Computed values

Within LDA, La3Sc [Pm-3m] (remark: doubtful) is found to have a ΔE_mix vs. Fm-3m La and Fm-3m Sc of 18.75 meV per atom. Within MACE-MPA-0 (machine-learned potential), LaSc [P4/mmm] (remark: doubtful: the cell and its end members may not have kept one structure) is found to have a ΔE_mix vs. Fm-3m La and Fm-3m Sc of 30.46 meV per atom.